First-principles data

Q: What does DFT (PBEsol) give for TiPtCuAl (F-43m) (remark: without LO-TO splitting)?
A: The highest Γ-point phonon frequency is 286 cm^-1.

Task: estimate the G0W0+BSE result for tetragonal BaO2 (I4/mmm) (-4.5% biaxial strain in the (110) plane).
Answer: exciton binding energy (lowest direct state) 0.579 eV and index of refraction n at a wavelength of 589 nm accounting for electron-hole attraction 1.888
When unstrained BaO2 (I4/mmm) is measured, the refractive index is 1.85 (at 589 nm, greatest principal value).

Q: What does r2SCAN meta-GGA give for Cu2In2S3O (Cm)?
A: The ρ is 4.835 g/cc, the average nearest-neighbor distance is 2.090 Å, the unit-cell parameter a is 13.50 Å, the lattice parameter b is 3.751 Å, the lattice parameter c is 6.412 Å and the conventional unit cell angle β is 97.38 degrees.

Q: What does HSE06 hybrid DFT give for SnWMoS6 (Cm)?
A: The computed electronic band gap is 0.92 eV.